First-principles data

LDA gives triclinic Ga<sub>3</sub>Zr<sub>4</sub>Hf<sub>2</sub>O<sub>3</sub> in P1, no. 1 an electronic DOS in a window of about ±0.4 eV centered on the Fermi energy of 0.664 states/eV per atom. r2SCAN+rVV10 predicts that tetragonal In<sub>8</sub>Bi<sub>2</sub>NiCu in I4/mmm, no. 139 has an electronic DOS in a window of about ±0.4 eV centered on the Fermi energy of 0.417 states/eV per atom. r²SCAN predicts that tetragonal Si<sub>2</sub>GeC in P-4m2, no. 115 has an electronic DOS in a window of about ±0.4 eV centered on the Fermi energy of 0.135 states/eV per atom. PBEsol predicts that rhombohedral Pd<sub>3</sub>CdMgSi in R3m, no. 160 has an electronic DOS in a window of about ±0.4 eV centered on the Fermi energy of 0.275 states/eV per atom and a max. Γ phonon freq. (computed cell) of 427.9 1/cm. LDA gives cubic RuNb<sub>3</sub> in Pm-3n, no. 223 (remark: doubtful) an electronic DOS in a window of about ±0.4 eV centered on the Fermi energy of 0.737 states/eV per atom. HISS predicts that tetragonal Sn<sub>8</sub>AuAgIr<sub>2</sub> in I4/mmm, no. 139 has an electronic DOS in a window of about ±0.4 eV centered on the Fermi energy of 0.340 states/eV per atom, a max. Γ phonon freq. (computed cell) of 175.3 1/cm and an excess enthalpy over a mechanical mixture of P4/mmm IrAuSn<sub>4</sub> and P4/mmm IrAgSn<sub>4</sub> of 1.138 meV per atom. SOGGA gives trigonal In<sub>3</sub>Cu<sub>3</sub>SeS<sub>5</sub> in P31m, no. 157 an electronic DOS in a window of about ±0.4 eV centered on the Fermi energy of 0.138 states/eV per atom. HSE06 gives Ti8Fe2ZnCd in I4/mmm an electronic DOS in a window of about ±0.4 eV centered on the Fermi energy of 0.484 states/eV per atom. optB88-vdW predicts that trigonal Sc<sub>5</sub>YN<sub>6</sub> in P-3m1, no. 164 has an electronic DOS in a window of about ±0.4 eV centered on the Fermi energy of 0.035 states/eV per atom. PBEsol+SOC gives trigonal Ni<sub>3</sub>IrCo<sub>5</sub> in P31m, no. 157 an electronic DOS in a window of about ±0.4 eV centered on the Fermi energy of 1.315 states/eV per atom, a largest single-site spin moment (m<sub>max</sub>) of 1.703 μB and a maximum on-site orbital magnetic moment (absolute value) of 0.133 μB. r²SCAN predicts that WReSSe3 in Pmn21 has an electronic DOS in a window of about ±0.4 eV centered on the Fermi energy of 0.361 states/eV per atom. PBEsol gives monoclinic In<sub>4</sub>Zn<sub>4</sub>Sr<sub>3</sub>Ba in Pm, no. 6 an electronic DOS in a window of about ±0.4 eV centered on the Fermi energy of 0.549 states/eV per atom.